| compound | method | remark | intrinsic activation energy of the surface step, from the adsorbed reactant [eV] |
|---|---|---|---|
| reaction Ti(N(CH3)2)2(NH)Cl* → Ti(N(CH3)2)2NCl* + H* on N/Ti-terminated TiN(100) | r2SCAN+rVV10//rev-vdW-DF2 | the same calculation in rev-vdW-DF2 missed its lab check | 1.62 |